Al incorporated on the Pb sublattice (site 1 of 2) in SrCaPb2Te4 [P2/m] (1/8 substitution) was studied in r2SCAN+rVV10, where its ΔE_sub equals 1.53 eV. Within r²SCAN, Sn incorporated on the Cu sublattice (site 1 of 2) in Cu3PSe4 [Pmn2_1] (1/12 substitution) is found to have a ΔE_sub of 1.33 eV. Sb substituting for Se (site 1 of 2) in Cd2HgSeTe2 [P3m1] (1 in 6) was studied in PBEsol, where its ΔE_sub equals 1.87 eV. Within HSE06, P incorporated on the N sublattice in Zr2N2S [P-3m1] (1/12 substitution) (remark: doubtful: it includes the strain energy of another functional's geometry) is found to have a ΔE_sub of 3.99 eV. Within r²SCAN, Si incorporated on the Al sublattice in Ga5AlSb6 [Pmm2] (1/4 substitution) (remark: doubtful) is found to have a ΔE_sub of 1.45 eV. Within r²SCAN, Si incorporated on the Ga sublattice (site 2 of 3) in Ba2PtPd3Ga4 [C222] (1/12 substitution) is found to have a ΔE_sub of 0.21 eV. Within MS-B86bl, Pb substituting for Ga (2-fold site) in SrNi2Ga9 [P6/mmm] (1 in 18) (remark: doubtful: it includes the strain energy of another functional's geometry) is found to have a ΔE_sub of 1.61 eV. Ge substituting for S (site 1 of 3) in 6H-ZnS [P63mc] (1 in 24) was studied in HSE06 (remark: doubtful: it includes the strain energy of another functional's geometry), where its ΔE_sub equals 4.68 eV.